Simulation summary

Calculations on the (10-10) surface of wurtzite InP (3.6 Å thick layer) with GGA-PBE yield a mean nearest-neighbour distance of 2.521 Å, an extent of the slab's atomic coordinates along the surface normal of 1.854 Å and a minimum interatomic distance of 2.521 Å. With PBE+D3(BJ), we obtain for a freestanding sheet of MoSe3TeW (Pmc21, no. 26) (1L) a mean nearest-neighbour distance of 2.563 Å, a thickness excluding van der Waals radii of 3.571 Å, a lattice parameter a of 3.343 Å and a unit-cell edge length b of 5.771 Å. With GGA-PBE, we obtain for the (001) surface of AsCo (Pnma, no. 62) (11.7 Å thick layer) a mean nearest-neighbour distance of 2.321 Å, an extent of the slab's atomic coordinates along the surface normal of 10.75 Å and a minimum interatomic distance of 2.288 Å. Calculations on the (110) surface of TiNbSi4 (F222) (8.3 Å film) with GGA-PBEsol yield a mean nearest-neighbour distance of 2.497 Å, an extent of the slab's atomic coordinates along the surface normal of 7.486 Å and a minimum interatomic distance of 2.439 Å. With GGA-PBE, we obtain for the (001) surface of B20 GeRu (4.9 Å thick layer) a mean nearest-neighbour distance of 2.415 Å, an extent of the slab's atomic coordinates along the surface normal of 3.098 Å and a minimum interatomic distance of 2.415 Å. Calculations on the (11-20) surface of IrAuIn4 (R-3m) (4.6 Å film) with GGA-PBE yield a mean nearest-neighbour distance of 2.733 Å, an extent of the slab's atomic coordinates along the surface normal of 2.537 Å and a minimum interatomic distance of 2.676 Å. With GGA-PBE, we obtain for the (110) surface of AuIrNi2 (Pmmm, no. 47) (8.7 Å thick layer) a mean nearest-neighbour distance of 2.555 Å, an extent of the slab's atomic coordinates along the surface normal of 6.824 Å and a minimum interatomic distance of 2.453 Å. Calculations on the (001) surface of alpha-cristobalite O2Si (12.4 Å thick layer) with GGA-PBE yield a mean nearest-neighbour distance of 1.604 Å, an extent of the slab's atomic coordinates along the surface normal of 11.68 Å and a minimum interatomic distance of 1.527 Å. With GGA-PBE, we obtain for the (10-11) surface of Ag4As2Sr (R-3m, no. 166) (7.9 Å thick layer) a mean nearest-neighbour distance of 2.699 Å, an extent of the slab's atomic coordinates along the surface normal of 7.422 Å and a minimum interatomic distance of 2.560 Å. With GGA-PBE, we obtain for the (101) surface of Ni3Zn2Al (P4/mmm) (10.7 Å film) a mean nearest-neighbour distance of 2.462 Å, an extent of the slab's atomic coordinates along the surface normal of 9.722 Å and a minimum interatomic distance of 2.396 Å. Calculations on the (100) surface of InNi2Sb (Pmn21, no. 31) (3.8 Å thick layer) with GGA-PBE yield a mean nearest-neighbour distance of 2.441 Å, an extent of the slab's atomic coordinates along the surface normal of 3.279 Å and a minimum interatomic distance of 2.361 Å. Calculations on the (11-20) surface of AsGa2In2P3 (R3m, no. 160) (8.2 Å thick layer) with GGA-PBE yield a mean nearest-neighbour distance of 2.436 Å, an extent of the slab's atomic coordinates along the surface normal of 7.204 Å and a minimum interatomic distance of 2.350 Å. With GGA-PBE, we obtain for the (10-10) surface of SrCu4As2 (R-3m) (4.9 Å film) a mean nearest-neighbour distance of 2.509 Å, an extent of the slab's atomic coordinates along the surface normal of 4.872 Å and a minimum interatomic distance of 2.314 Å. With GGA-PBE, we obtain for the (11-20) surface of GaAl3N4 (R-3m) (4.4 Å film) a mean nearest-neighbour distance of 2.002 Å, an extent of the slab's atomic coordinates along the surface normal of 3.031 Å and a minimum interatomic distance of 1.967 Å. With r²SCAN, we obtain for the (100) surface of Al3Hf2 (Fdd2, no. 43) (7.1 Å thick layer) a mean nearest-neighbour distance of 2.710 Å, an extent of the slab's atomic coordinates along the surface normal of 6.095 Å and a minimum interatomic distance of 2.586 Å. With GGA-PBEsol, we obtain for the (010) surface of AsNbPTa (Imm2, no. 44) (5.1 Å thick layer) a mean nearest-neighbour distance of 2.497 Å, an extent of the slab's atomic coordinates along the surface normal of 3.384 Å and a minimum interatomic distance of 2.444 Å. With GGA-PBE, we obtain for the (11-20) surface of O3-type CoNaO2 (8.8 Å thick layer) a mean nearest-neighbour distance of 2.003 Å, an extent of the slab's atomic coordinates along the surface normal of 7.992 Å and a minimum interatomic distance of 1.850 Å. Calculations on a freestanding sheet of SeTeW (P63mc, no. 186) (1L) with rev-vdW-DF2 yield a mean nearest-neighbour distance of 2.614 Å, a thickness excluding van der Waals radii of 3.510 Å and a lattice parameter a of 3.416 Å. With GGA-PBEsol, we obtain for the (11-20) surface of LaLu (P-6m2, no. 187) (7.1 Å thick layer) a mean nearest-neighbour distance of 3.386 Å, an extent of the slab's atomic coordinates along the surface normal of 5.483 Å and a minimum interatomic distance of 3.349 Å. With r2SCAN+D3(BJ), we obtain for a freestanding sheet of HfPtS4 (C2/m, no. 12) (1L) a mean nearest-neighbour distance of 2.438 Å, a thickness excluding van der Waals radii of 2.923 Å, a lattice parameter a of 3.581 Å and a unit-cell edge length b of 5.940 Å. Calculations on the (10-10) surface of wurtzite SeZn (P63mc, no. 186) (7.0 Å thick layer) with r²SCAN yield a mean nearest-neighbour distance of 2.376 Å, an extent of the slab's atomic coordinates along the surface normal of 5.048 Å and a minimum interatomic distance of 2.333 Å. Calculations on the (10-10) surface of SeSn3Te2 (P-3m1, no. 164) (11.3 Å thick layer) with GGA-PBEsol yield a mean nearest-neighbour distance of 2.930 Å, an extent of the slab's atomic coordinates along the surface normal of 10.21 Å and a minimum interatomic distance of 2.805 Å. With GGA-PBE, we obtain for the (001) surface of Ag2HgSr (Cmcm, no. 63) (7.5 Å thick layer) a mean nearest-neighbour distance of 2.937 Å, an extent of the slab's atomic coordinates along the surface normal of 6.240 Å and a minimum interatomic distance of 2.773 Å. Calculations on the (11-20) surface of LiGaSe2 (R3m) (6.1 Å film) with GGA-PBE yield a mean nearest-neighbour distance of 2.381 Å, an extent of the slab's atomic coordinates along the surface normal of 4.784 Å and a minimum interatomic distance of 2.283 Å. With r²SCAN, we obtain for the (10-10) surface of LaNaTe2 (R-3m, no. 166) (5.3 Å thick layer) a mean nearest-neighbour distance of 3.049 Å, an extent of the slab's atomic coordinates along the surface normal of 5.443 Å and a minimum interatomic distance of 2.963 Å. Calculations on a freestanding sheet of 1T-Te2Ti (P-3m1, no. 164) (3-layer stack) with PBE+D3(BJ) yield a mean nearest-neighbour distance of 2.751 Å, a thickness excluding van der Waals radii of 16.40 Å and an average spacing between neighboring layers of 6.444 Å. With DFT-LDA, we obtain for the (11-20) surface of AlInN2 (R-3m, no. 166) (4.6 Å thick layer) a mean nearest-neighbour distance of 2.064 Å, an extent of the slab's atomic coordinates along the surface normal of 3.358 Å and a minimum interatomic distance of 1.973 Å. Calculations on the (11-20) surface of YAuGe (P63mc) (6.6 Å film) with GGA-PBEsol yield a mean nearest-neighbour distance of 2.753 Å, an extent of the slab's atomic coordinates along the surface normal of 4.877 Å and a minimum interatomic distance of 2.633 Å. Calculations on a (001) slab of CHf (approx. thickness 14 Å, Zr instead of the outermost Hf) with GGA-PBEsol yield a mean nearest-neighbour distance of 2.272 Å, a thickness excluding van der Waals radii of 11.57 Å and a nearest-neighbour separation between a substitutional atom and the host film of 2.230 Å. With GGA-PBEsol, we obtain for the (110) surface of zincblende CdO (7.2 Å thick layer) a mean nearest-neighbour distance of 2.118 Å and an extent of the slab's atomic coordinates along the surface normal of 5.428 Å. Calculations on the (110) surface of B2FeNi (Amm2, no. 38) (5.2 Å thick layer) with GGA-PBEsol yield a mean nearest-neighbour distance of 1.923 Å, an extent of the slab's atomic coordinates along the surface normal of 4.058 Å and a minimum interatomic distance of 1.782 Å. Calculations on the (11-20) surface of InGaAs2 (P3m1) (6.2 Å film) with r²SCAN yield a mean nearest-neighbour distance of 2.505 Å, an extent of the slab's atomic coordinates along the surface normal of 4.842 Å and a minimum interatomic distance of 2.407 Å.